Simulation summary

We ran r²SCAN+rVV10 on Pca2₁ ZrO2 with La on 12.5% and W on 6.25% of the cation sites (stress-free, single Zr26La4W2O64 special quasirandom structure, collective polarization reversal through the Pbcm intermediate with oxygen crossing the cation planes) and found that its mean travel of the anions relative to the cations is 0.808 Å and its effective charge of an anion over its travel is -2.02 e.

When Hf0.75Zr0.25O2:Mg (Pca2₁, 6.25% cation-site substitution, 3.12% of O sites vacant for charge balance) (cell relaxed to zero stress, single Hf23Zr7Mg2O62 SQS, all units switched together via the tetragonal structure) is calculated with r²SCAN+rVV10, the mean travel of the anions relative to the cations is 0.506 Å and the effective charge of an anion over its travel is -1.97 e.

When polar orthorhombic (Pca21) HfO2 with Al on 3.12% of the cation sites and V on 3.12% of the cation sites (stress-free, one quasi-random Hf30AlVO64 cell, uniform polarization reversal with the polar and spacer layers swapping roles) is calculated with r²SCAN+rVV10, the mean travel of the anions relative to the cations is 0.504 Å and the effective charge of an anion over its travel is -1.94 e.

When polar orthorhombic HfO2 (space group 29) with a cation-site Ce fraction of 12.5% ((001) epitaxial film, biaxial strain of -2%, alloy modelled by one Hf28Ce4O64 SQS, spatially uniform switching where the spacer layers turn polar and the polar layers turn into spacers) is calculated with r²SCAN+rVV10, the mean travel of the anions relative to the cations is 0.559 Å and the effective charge of an anion over its travel is -2.00 e.

We ran r²SCAN+rVV10 on Na-Y co-doped wurtzite ZnO with 16.7% Na and 16.7% Y on the cation sites (stress-free, single Zn32Na8Y8O48 special quasirandom structure, collective polarization reversal through the hexagonal-BN-like intermediate) and found that its mean travel of the anions relative to the cations is 1.014 Å and its effective charge of an anion over its travel is -2.02 e.

We ran r²SCAN+rVV10 on Hf0.5Zr0.5O2:Mg (Pca2₁, 3.12% cation-site substitution, 1.56% of O sites vacant for charge balance) ((001) epitaxial film, biaxial strain of +1%, alloy modelled by one Zr16Hf15MgO63 SQS, spatially uniform switching where the spacer layers turn polar and the polar layers turn into spacers) and found that its mean travel of the anions relative to the cations is 0.528 Å and its effective charge of an anion over its travel is -1.92 e.

When HfO2:In (Pca2₁, 6.25% cation-site substitution, 1.56% of O sites vacant for charge balance) ((001)-oriented film at +2% epitaxial strain, biaxial, one Hf30In2O63 special quasirandom structure, uniform switching through the Pbcm phase, oxygen ions passing through the cation planes) is calculated with r²SCAN+rVV10, the mean travel of the anions relative to the cations is 0.730 Å and the effective charge of an anion over its travel is -2.09 e.

We ran r²SCAN+rVV10 on Zn-Zr co-doped wurtzite AlN with 8.33% Zn and 8.33% Zr on the cation sites (Al40Zn4Zr4N48 SQS (one configuration), (0001) film strained biaxially by 0%, homogeneous +P to -P or reverse switching through the layered hexagonal structure) and found that its mean travel of the anions relative to the cations is 1.144 Å and its effective charge of an anion over its travel is -2.97 e.

When ZrO2:Al (Pca2₁, 12.5% cation-site substitution, 3.12% of O sites vacant for charge balance) ((111)-oriented film at +2% epitaxial strain, biaxial, one Zr28Al4O62 special quasirandom structure, uniform switching through the Pbcm phase, oxygen ions passing through the cation planes) is calculated with r²SCAN+rVV10 (remark: the polar phase is strongly distorted), the mean travel of the anions relative to the cations is 0.898 Å and the effective charge of an anion over its travel is -2.00 e.

When Sr-Sn co-doped wurtzite AlN with 25% Sr and 25% Sn on the cation sites (stress-free, single Al24Sr12Sn12N48 special quasirandom structure, collective polarization reversal through the hexagonal-BN-like intermediate) is calculated with r²SCAN+rVV10, the mean travel of the anions relative to the cations is 1.211 Å and the effective charge of an anion over its travel is -3.00 e.

When polar orthorhombic (Pca21) HfO2 with Nd on 6.25% of the cation sites and compensating vacancies on 1.56% of the O sites ((111) film at -2% biaxial strain, one quasi-random Hf30Nd2O63 cell, uniform polarization reversal with oxygen crossing the cation planes, through Pbcm) is calculated with r²SCAN+rVV10, the mean travel of the anions relative to the cations is 0.672 Å and the effective charge of an anion over its travel is -2.04 e.